formula; theory; valence offset (film less substrate) [eV]; conduction offset (film less substrate) [eV]
SrNb₂O₆(010)/ZnSe(110) interface; r²SCAN+rVV10 with HSE06 band edges; -2.40; -0.229
As₂Te₃(100)/LaSF(001) interface; r²SCAN+rVV10 with HSE06 band edges; 1.79; 0.103